Within r2SCAN on HSE06 geometries, the boron–vacancy pair (VSi–BSi) in silicon (charge -1, spin 1, about C3v symmetry, nucleus: Si with 4 Si at 2.36 to 2.37 Å, 3.97 Å from the atom with the most spin, mean of 3 alike) is found to have a net spin on the atom (in its Voronoi cell) of 0.026 electrons.